Computed values

Formula, Space group, Theory, Shortest bond length from O to its first coordination sphere [angstrom], Maximum distance from O to its first-shell neighbors [angstrom]
MoPb3O6, C2/m, HSE06, 1.849, 1.957
gamma-Ti3O5, -, r²SCAN, 1.884, 2.166
double perovskite WCa3O6, -, HSE06, 1.912, 1.931
C8H8BrNO2, P21, r²SCAN+D3(BJ), 1.227, 1.436
SO2, P21, HSE06+D3, 1.423, 1.423
SnMg3Si2O8, C2/m, HSE06, 1.624, 1.661
ordered Al0.5Ga0.5NbO4, Cm, r²SCAN, 1.793, 2.203
ScYO4, Cm, HSE06, 1.445, 2.279
Zr3Pb2O8, C2/m, HSE06, 2.065, 2.324
Sn2SeSO10, C2, HSE06, 1.463, 1.922
SnCuO2, C2/m, r²SCAN+D3(BJ), 1.934, 1.934
tetragonal WO3, P4/ncc, PBEsol, 1.772, 1.901